Simulation summary

zinc-blende gallium(III) phosphide, Pt-on-Ga substitution (Pt_Ga), charge +1, spin 1, about Cs symmetry, nucleus: P with 1 Pt at 2.32 Å and 3 Ga at 2.37 to 2.41 Å, 2.32 Å from the atom with the most spin, mean of 2 alike by r²SCAN on HSE06 geometries (remark: the ground state is unsure; the isotropic part lacks core polarization) -> isotropic ³¹P hyperfine coupling a 71.7 MHz, axial ³¹P hyperfine coupling b (A∥ = a + 2b) 28.5 MHz